Q: What does r²SCAN+rVV10 give for the (001) surface plane of As1 Sc5 Te5 (space group C2/m) (outermost layer a half-occupied layer of Te, subsurface Te and Sc)?
A: The change in distance of the outermost Te atoms from the slab midplane on relaxation is 0.06 Å.

Task: estimate the r²SCAN result for the (111) surface of CdSe (space group Fm-3m) (ending in half a plane of Se over Cd).
Answer: change in distance of the outermost Se atoms from the slab midplane on relaxation -0.05 Å

Task: estimate the r²SCAN+U result for the (210) surface plane of aeschynite-type YCrWO6 (outermost layer O (out of 7 O), subsurface 3 O, O, YW, Cr, CrW, 6 O (out of 7 O) and O).
Answer: change in distance of the outermost O atoms from the slab midplane on relaxation 0.16 Å

Q: What does r²SCAN give for the (011) surface plane of Al1 Nb1 O4 (space group P2/c) (outermost layer O, subsurface Al)?
A: The change in distance of the outermost O atoms from the slab midplane on relaxation is -0.01 Å.

Task: estimate the r²SCAN+U result for the (100) surface plane of rutile-type MnF2 (outermost layer F, subsurface Mn).
Answer: change in distance of the outermost F atoms from the slab midplane on relaxation -0.01 Å

Task: estimate the r²SCAN+U result for the (10-11) surface of Sc3MoO6 (space group R-3) (ending in half a plane of Mo over O).
Answer: change in distance of the outermost Mo atoms from the slab midplane on relaxation 0.07 Å

Q: What does r²SCAN give for the (101) surface of BaAgSF (space group P4/nmm) (ending in Ba over AgF)?
A: The change in distance of the outermost Ba atoms from the slab midplane on relaxation is -0.17 Å.

Task: estimate the r²SCAN result for the (101) surface plane of TiNiSi-type LaPtSn (space group Pnma) (outermost layer La, subsurface LaPt).
Answer: change in distance of the outermost La atoms from the slab midplane on relaxation -0.19 Å